Computed values

| Compound | Space group | System | Theory | Remark | Result | observed |
|---|---|---|---|---|---|---|
| Ag3 Au1 In8 | Ibam, no. 72 | - | DFT (r2SCAN) | - | calculated density 8.881 g/cc; mean nearest-neighbour distance 2.914 Å; mean nearest-neighbour (NN) distance of silver for a coordination number of 10 2.944 Å | - |
| hexagonal perovskite BaNiO₃ | - | Br substitutional on O, 8.33% Br doping | GW (G0W0@r2SCAN) | - | calculated widest DOS gap near the Fermi level EF 2.130 eV; calculated ε(lowest unoccupied) − ε(highest occupied) 2.130 eV | - |
| Hf2 S3 | C2/m, no. 12 | (010) facet, slab thickness = 21.2 Å | DFT (r2SCAN) | - | workfunction 3.9 eV | - |
| B2 Co2 Nb1 | Cmc2₁, no. 36 | (010) facet, slab thickness = 19.0 Å | BLYP | - | workfunction 3.9 eV | - |
| Al1 As2 Ga2 P1 | C2, no. 5 | Ge substitutional on Ga (next to 3 As and 1 P), substituted fraction x = 1/12 | hybrid DFT (HSE06) | doubtful: it includes the strain energy of another functional's geometry | substitution energy 1.9 eV | - |
| Co3 Si1 | Cmcm, no. 63 | - | r2SCAN+rVV10 | - | mean density of states in a window of roughly ±0.2 eV centred on EF 0.473 states/eV per atom; spin polarisation of the electronic states near the Fermi level -9.08 %; max. atomic spin moment ms 1.925 μ_B | - |
| Mo1 N4 Ta2 W1 | P3m1, no. 156 | - | GAM | - | mean density of states in a window of roughly ±0.4 eV centred on EF 0.310 states/eV per atom | - |
| MgAu4Zn2Al | R-3m | - | SG4 | - | mean density of states in a window of roughly ±0.2 eV centred on EF 0.253 states/eV per atom | - |
| Cd3Zn2S4Te | C2 | Ag substituting for Cd (site 1 of 3), 1 in 9 | DFT (r2SCAN) | doubtful | total magnetic moment per cell 0.500 μ_B; max. atomic spin moment ms 0.104 μ_B | - |
| Al4 Cu2 Ir1 Ni1 | Cmm2, no. 35 | - | DFT (PBEsol) | - | mean density of states in a window of roughly ±0.4 eV centred on EF 0.282 states/eV per atom | - |
| Cu3 Sc1 Y2 | P4/mmm, no. 123 | (101) facet, slab thickness = 12.7 Å | DFT (PBEsol) | - | mean density of states in a window of roughly ±0.2 eV centred on EF 0.708 states/eV per atom | - |
| Ag5 In1 Sr1 | I4̄m2, no. 119 | - | BEEF-vdW | - | mean density of states in a window of roughly ±0.2 eV centred on EF 0.366 states/eV per atom | - |
| Nb2W2S5Se3 | Cm | neutral Se vacancy (site 3 of 3), 24-atom cell | hybrid DFT (HSE06) | - | mean density of states in a window of roughly ±0.4 eV centred on EF 0.329 states/eV per atom | - |
| Rh1 Ru3 | Imm2, no. 44 | (100) facet, slab thickness = 8.1 Å | r2SCAN+SOC | - | calculated energy band gap 0.0 eV | - |
| wurtz-stannite Ag₂CdGeS₄ | - | - | LC-ωPBE | - | calculated widest DOS gap near the Fermi level EF 6.877 eV; calculated ε(lowest unoccupied) − ε(highest occupied) 6.877 eV | Ag2CdGeS4 (orthorhombic, Pna2_1, Pna21): band gap 2.32 eV |
| RbAg3Se2 | P-3m1 | Br substituting for Se, 1 in 12 | DD-r2SCANH | doubtful | calculated widest DOS gap near the Fermi level EF 1.500 eV | - |
| Cl3 K1 Mn1 | P4/mbm, no. 127 | (100) facet, slab thickness = 6.9 Å | hybrid DFT (HSE06) | not the ground state | surface energy per unit area 0.1 J/m^2 | - |
| ZrNb3Al2C2 | P3m1 | - | PET-OMAD-S (machine-learned potential) | - | bulk modulus B0 149 GPa | - |
| Ge2 Mg1 Sr1 Zn2 | P3̄m1, no. 164 | (112̄0) facet, slab thickness = 6.4 Å | DFT (PBEsol) | - | workfunction 4.1 eV | - |
| Au1 Ta1 W1 | P4/nmm, no. 129 | (100) facet, slab thickness = 8.2 Å | DFT (PBEsol) | - | mean density of states in a window of roughly ±0.2 eV centred on EF 0.745 states/eV per atom | - |
| Pb2CdS3 | Immm | (001) surface, 18.2 Å film | hybrid DFT (HSE06) | - | calculated smallest direct gap 1.518 eV | - |
| Y2Sb | - | (001) film, about 8 Å thick, with Sc for the outermost Y | LDA+U | - | workfunction 3.4 eV | - |
| Ni3 Pt1 Si4 | P2₁/m, no. 11 | Zn substitutional on Si (next to 6 Ni and 2 Si), substituted fraction x = 1/16 | DFT (PBEsol) | - | mean density of states in a window of roughly ±0.4 eV centred on EF 0.262 states/eV per atom | - |
| Co3 Si5 V1 | I4̄m2, no. 119 | Ni substitutional on Co (next to 8 Si), substituted fraction x = 1/12 | v2-sregTM | - | mean density of states in a window of roughly ±0.4 eV centred on EF 0.334 states/eV per atom | - |